Q: What does HISS give for a 2D form of ZnSnS2?
A: The theoretical energy gap is 1.67 eV.

Q: What does PBEsol give for Co2TiP2 (P-3m1, No. 164)?
A: The formation energy from the elements is -0.93 eV per atom.

Q: What does GFN1-xTB (tight binding) give for NbWSe2S2 (P3m1, No. 156) (4 + 4 superlattice)?
A: The volume per atom is 17.4 Å^3/atom.

Task: estimate the AM05 result for ZrSnSi2O8 (I-4) (1 + 1 superlattice).
Answer: formation energy from the elements -2.64 eV per atom

Q: What does MACE-MPA-0 (machine-learned potential) give for Al3Fe4Si (P4/mmm, No. 123)?
A: The c44 is 147.2 GPa, the ν_H is 0.240, the longitudinal sound velocity v_l (polycrystalline) is 7.201 km/s, the polycrystalline transverse sound velocity is 4.211 km/s and the Debye temperature (elastic) is 620.2 K.

Q: What does HSE06 give for NbWFe2Co8 (P-4m2) (2 + 2 superlattice)?
A: The theoretical energy gap is 0.00 eV.

Q: What does HSE06 give for rock salt mercuric selenide (Fm-3m, No. 225)?
A: The density of states within about 0.4 eV of the Fermi energy is 0.365 states/eV per atom.

Q: What does HISS give for L21 GaFeCo2?
A: The density of states within about 0.4 eV of the Fermi energy is 0.460 states/eV per atom, the near-E_F spin polarization is -52.13 % and the largest single-site spin moment (m_max) is 3.234 Bohr magnetons.